First-principles data

crystal; space group; theory; remark; result
SrSnSe2; Cm; r2SCAN + SOC; The undoped crystal's own electrons and holes change the coefficient by 10 μV/K or more up to 10¹⁸ per cm³ at 600 K and up to 10¹⁹ at 900 K, and the second set's often at heavier doping and lower temperature too. Those values hang on the gap, and on giving electrons and holes the same relaxation time. r2SCAN usually makes a gap too narrow. HSE06 gives these bands a gap of 0.62 eV; "thermopower S at 300 K (undoped, direction of third-highest electrical conductivity) 423 μV/K; thermopower S at 600 K (undoped, direction of third-highest electrical conductivity) 286 μV/K; thermopower S at 900 K (undoped, direction of third-highest electrical conductivity) 205 μV/K"
AuSbO3; C2/m; r2SCAN + SOC; The undoped crystal's own electrons and holes change the coefficient by 10 μV/K or more up to 10²⁰ per cm³ at 300 K, up to 10²⁰ at 600 K and up to 10²¹ at 900 K, and the second set's often at heavier doping and lower temperature too. Those values, of which some even have their sign reversed, hang on the overlap, and on giving electrons and holes the same relaxation time. r2SCAN can close a real gap. HSE06 gives these bands a gap of 0.44 eV; "thermopower S at 300 K (undoped, direction of third-highest electrical conductivity) -36 μV/K; thermopower S at 600 K (undoped, direction of third-highest electrical conductivity) -33 μV/K; thermopower S at 900 K (undoped, direction of third-highest electrical conductivity) -35 μV/K"
chalcopyrite copper indium sulfide; I-42d; HSE06 + SOC; -; thermopower S (undoped, T = 900 K) -410 μV/K
SrCa2SbN; P4/mmm; r2SCAN + SOC; The undoped crystal's own electrons and holes change the coefficient by 10 μV/K or more up to 10¹⁸ per cm³ at 600 K and up to 10¹⁹ at 900 K, and the second set's often at heavier doping and lower temperature too. Those values hang on the gap, and on giving electrons and holes the same relaxation time. r2SCAN usually makes a gap too narrow. HSE06 gives these bands a gap of 0.87 eV; "Seebeck tensor component Saa at 300 K without doping -118 μV/K; Seebeck tensor component Saa at 600 K without doping -76 μV/K; Seebeck tensor component Saa at 900 K without doping -66 μV/K; Seebeck coefficient along c at zero doping and T = 300 K 26 μV/K; Seebeck coefficient along c at zero doping and T = 600 K -34 μV/K; Seebeck coefficient along c at zero doping and T = 900 K -50 μV/K"
ZnPo (zinc polonide); F-43m; HSE06 + SOC; -; "thermopower S (undoped, T = 300 K) -69 μV/K; thermopower S (undoped, T = 600 K) -64 μV/K; thermopower S (undoped, T = 900 K) -59 μV/K"
WSeS (tungsten sulfoselenide); P-3m1; r2SCAN + SOC; The undoped crystal's own electrons and holes change the coefficient by 10 μV/K or more up to 10¹⁸ per cm³ at 600 K and up to 10¹⁹ at 900 K, and the second set's often at heavier doping and lower temperature too. Those values hang on the gap, and on giving electrons and holes the same relaxation time. r2SCAN usually makes a gap too narrow. HSE06 gives these bands a gap of 0.96 eV; "Seebeck tensor component Saa at 600 K without doping -179 μV/K; Seebeck tensor component Saa at 900 K without doping -146 μV/K"
SrCaZnP2; Cmc21; r2SCAN + SOC; The undoped crystal's own electrons and holes change the coefficient by 10 μV/K or more up to 10¹⁸ per cm³ at 600 K and up to 10¹⁹ at 900 K, and the second set's often at heavier doping and lower temperature too. Those values hang on the gap, and on giving electrons and holes the same relaxation time. r2SCAN usually makes a gap too narrow. HSE06 gives these bands a gap of 0.99 eV; "Seebeck tensor component Saa at 300 K without doping 426 μV/K; Seebeck tensor component Saa at 600 K without doping 217 μV/K; Seebeck tensor component Saa at 900 K without doping 147 μV/K; undoped b-axis Seebeck coefficient at 300 K 757 μV/K; undoped b-axis Seebeck coefficient at 600 K 403 μV/K; undoped b-axis Seebeck coefficient at 900 K 268 μV/K"
Cd5Te4Se; P3m1; HSE06 + SOC; -; "Seebeck tensor component Saa at 600 K without doping -369 μV/K; Seebeck tensor component Saa at 900 K without doping -283 μV/K"
La2HfN2S2; I4/mmm; r2SCAN + SOC; The undoped crystal's own electrons and holes change the coefficient by 10 μV/K or more up to 10¹⁸ per cm³ at 900 K, and the second set's often at heavier doping and lower temperature too. Those values hang on the gap, and on giving electrons and holes the same relaxation time. r2SCAN usually makes a gap too narrow. HSE06 gives these bands a gap of 1.62 eV; "Seebeck tensor component Saa at 600 K without doping 84 μV/K; Seebeck tensor component Saa at 900 K without doping 64 μV/K; Seebeck coefficient along c at zero doping and T = 600 K -697 μV/K; Seebeck coefficient along c at zero doping and T = 900 K -637 μV/K"
Bi2Te2Se; P21/m; HSE06 + SOC; -; "thermopower S (undoped, T = 300 K) -168 μV/K; thermopower S (undoped, T = 600 K) -141 μV/K; thermopower S (undoped, T = 900 K) -139 μV/K"
Ag4SnP10; R3m; HSE06 + SOC; -; "Seebeck tensor component Saa at 300 K without doping 4 μV/K; Seebeck tensor component Saa at 600 K without doping 3 μV/K; Seebeck tensor component Saa at 900 K without doping 0 μV/K; Seebeck coefficient along c at zero doping and T = 300 K -115 μV/K; Seebeck coefficient along c at zero doping and T = 600 K -121 μV/K; Seebeck coefficient along c at zero doping and T = 900 K -126 μV/K"
Al2CTe; I-42d; HSE06 + SOC; -; "Seebeck tensor component Saa at 900 K without doping -440 μV/K; Seebeck coefficient along c at zero doping and T = 900 K -126 μV/K"